Calculated properties

At the r²SCAN molecular dynamics level, one impact of a neutral 25 eV Cl atom on clean TiN(100) surface (incident along the normal, aimed at a point 0.1 Å from the highest Ti atom, on a line that passes 0.10 Å from Ti 0.2 Å below the top and 0.10 Å from N 2.2 Å below the top, slab at 0 K) (remark: one trajectory, not a mean) shows a max. Cl depth relative to the highest host atom (positive below, negative above) of -1.13 angstrom, a r_min(projectile–N) over the trajectory of 2.41 angstrom, a r_min(projectile–Ti) over the trajectory of 1.40 angstrom, a maximum recoil energy of any Ti target atom of 17.34 eV and a maximum recoil energy of any N target atom of 4.08 eV.